r²SCAN run on Ca4SnS5 (space group I4) (remark: without LO-TO splitting) finished: highest optical phonon frequency at Γ = 247 cm-1
r2SCAN+rVV10 run on BaLaAuTe2Se (space group Cmcm, No. 63) (remark: has imaginary modes; without LO-TO splitting) finished: highest optical phonon frequency at Γ = 161 cm-1
r²SCAN run on NaCaAlF6·H2O (space group P21/c, No. 14) (remark: without LO-TO splitting) finished: highest optical phonon frequency at Γ = 3660 cm-1
r2SCAN+rVV10 run on Cu2CdGeTeSe3 (space group Cm, No. 8) (remark: without LO-TO splitting) finished: highest optical phonon frequency at Γ = 259 cm-1